We ran PBEsol+SOC on tetragonal TbFe₂B₂ (I4/mmm, tetragonal) and found that its density of states within about 0.2 eV of the Fermi level is 1.737 states/eV per atom, its largest spin moment on one atom is 5.782 μB and its largest orbital moment on one atom, in size is 1.321 μB.

We ran r²SCAN on tetragonal LaTi₂GaC (P4/mmm, tetragonal) (remark: doubtful: the cells may be in different spin or electronic states, so their differences needn't come from the stated change) and found that its density of states within about 0.2 eV of the Fermi level is 0.676 states/eV per atom.

We ran GGA-PBEsol on orthorhombic TaRuIrAl (Pmmm, orthorhombic) and found that its density of states within about 0.2 eV of the Fermi level is 0.473 states/eV per atom, its mean Fermi velocity is 4.941 10⁵ m/s, its shear modulus (Hill average) is 103.8 GPa, its Young's modulus (Hill average) is 275.0 GPa, its Poisson's ratio (Hill average) is 0.325 and its longitudinal speed of sound in a polycrystal is 5.309 km/s.

When hexagonal HfCuP (P-6m2, hexagonal) is calculated with LDA (VWN), the density of states within about 0.2 eV of the Fermi level is 0.099 states/eV per atom.

We ran GGA-PBEsol on orthorhombic TaRuNiCu (Pmmm, orthorhombic) ((001)-plane biaxial strain: -2.4%, cell clamped out of plane) and found that its density of states within about 0.2 eV of the Fermi level is 0.182 states/eV per atom, its mean Fermi velocity is 4.279 10⁵ m/s, its energy relative to the unstrained cell is 29.89 meV/atom and its mean in-plane stress, positive in tension is -16.32 GPa.

We ran GGA-PBEsol on rhombohedral ordered CdS₀.₂Se₀.₄Te₀.₄ (R3m, rhombohedral) and found that its density of states within about 0.2 eV of the Fermi level is 0.227 states/eV per atom.

We ran r2SCAN-L on trigonal ordered TiS₁.₅Te₀.₅ (P3m1, trigonal) and found that its density of states within about 0.2 eV of the Fermi level is 0.359 states/eV per atom.

When rhombohedral ordered Ge₀.₁Sn₀.₉ (R3m, rhombohedral) ((0001)-plane biaxial strain: +3%, cell clamped out of plane) is calculated with mBEEF, the density of states within about 0.2 eV of the Fermi level is 0.081 states/eV per atom.